Computed values

Compound  Symmetry  Method  Bulk modulus [GPa]
BiGaO3  R3c  PET-OMAD-S (machine-learned potential)  119
YZrN2  P4/mmm, tetragonal  MACE-MPA-0 (machine-learned potential)  205
ordered Ba0.5Sr0.5MoO4  I-4m2, tetragonal  PET-MAD-S 1.6 (machine-learned potential)  61
CuAgZnTiS4  I-4, tetragonal  PET-OMAD-S (machine-learned potential)  78
CaYSbS  R3m  PET-OMat-S (machine-learned potential)  51
Fe3RuGa12  Amm2  PET-OMat-S+D3(BJ) (machine-learned potential)  114
Sr2RuGa  R3m  SevenNet-l3i5 (machine-learned potential)  26
ScRh2CuB  P4/mmm  GGA-PBEsol  192
Mg2CdAu3Zn2  Immm, orthorhombic  HSE  80
IrRhAgGa  F-43m, cubic  HSE  208
Ca3Mg  P63/mmc, hexagonal  GGA-PBEsol  21
La2Zn3InAl4  Amm2, orthorhombic  r²SCAN  75